| compound | space group | system | functional | remark | net p spin on the atom (in its PAW sphere) [electrons] |
|---|---|---|---|---|---|
| baddeleyite (zirconia) | - | O-site Cl neighboring Zr-site Ge (ClO–GeZr), charge 0, spin 1/2, on the O site with 3 Zr at a mean 2.09 Å, about C1 symmetry, nucleus: O with 1 Ge at 1.99 Å and 2 Zr at 2.09 Å, 1.99 Å from the atom with the most spin | HSE | this charge is never the stable one | 0.039 |
| corundum (alumina) | - | Al-site C neighboring Al-site Mg (CAl–MgAl), charge +1, spin 1/2, about C1 symmetry, nucleus: O with 3 Al at 1.77 to 1.87 Å, 2.61 Å from the atom with the most spin | HSE | - | 0.028 |
| c-indium oxide | - | In-site Mg neighboring In-site Zr (MgIn–ZrIn), charge +1, spin 1/2, on the In site with 6 O at a mean 2.18 Å and the In site with 6 O at a mean 2.19 Å, about C1 symmetry, nucleus: O with 4 In at 2.13 to 2.32 Å, 2.66 Å from the atom with the most spin | HSE | - | 0.105 |
| aluminum nitride | - | Al-site Co (CoAl), charge -1, spin 3/2, about C3v symmetry, nucleus: N with 3 Al at 1.84 Å and 1 Co at 2.03 Å, 2.03 Å from the atom with the most spin | HSE | - | 0.029 |
| polar orthorhombic hafnium oxide | Pca2_1 | Hf-site Al neighboring O-site N (AlHf–NO), charge -1, spin 1/2, on the O site with 3 Hf at a mean 2.10 Å, about C1 symmetry, nucleus: O with 4 Hf at 2.12 to 2.27 Å, 2.91 Å from the atom with the most spin | HSE | the electron may be partly the host's own | 0.014 |
| HZO | Pc | Zr-site Al neighboring O-site N (AlZr–NO), polar orthorhombic phase, Hf and Zr in alternate (001) planes, charge +3, spin 1/2, on the O site with 1 Hf and 2 Zr at a mean 2.11 Å, about C1 symmetry, nucleus: O with 1 N at 1.35 Å and 2 Hf at 2.22 to 2.30 Å, 1.35 Å from the atom with the most spin | HSE | - | 0.087 |
| zinc oxide | - | Zn-site Ag neighboring Zn-site Al (AgZn–AlZn), charge +1, spin 1/2, about C1 symmetry, nucleus: O with 3 Zn at 1.94 to 1.99 Å and 1 Ag at 2.13 Å, 2.13 Å from the atom with the most spin | HSE | - | 0.085 |
| α-quartz silica | - | Si-site Ga neighboring Si-site Ge (GaSi–GeSi), charge +1, spin 1, about C1 symmetry, nucleus: O with 1 Si at 1.70 Å and 1 Ga at 1.90 Å, 2.84 Å from the atom with the most spin | HSE | - | 0.638 |
| gallium nitride | - | Ga-site Os (OsGa), charge +3, spin 1, about C3v symmetry, nucleus: N with 1 Os at 1.86 Å and 3 Ga at 2.07 to 2.09 Å, 1.86 Å from the atom with the most spin, mean of 3 alike | HSE | - | 0.075 |
| orthorhombic disilicon dinitride oxide | Cmc2_1 | antisite N on the O sublattice neighboring antisite N on the O sublattice (NO–NO), charge -1, spin 1/2, about Cs symmetry, nucleus: N with 2 Si at 1.62 Å, part of the defect, 4.02 Å from the atom with the most spin | HSE | this charge is never the stable one | 0.006 |
| rutile tin dioxide | - | Sn-site In neighboring Sn-site In (InSn–InSn), charge +1, spin 3/2, about C1 symmetry, nucleus: O with 1 Sn at 2.13 Å and 2 In at 2.22 to 2.29 Å, with the most spin | HSE | a lower, rearranged state exists; a state with opposed spins is lower; the ground state is unsure | 0.731 |